Simulation summary

monoclinic Sm2CoCrO6 (samarium cobalt chromium oxide) (No. 14) | r²SCAN (remark: 4f moments left out) | net magnetic moment μ: 0.30 μB per atom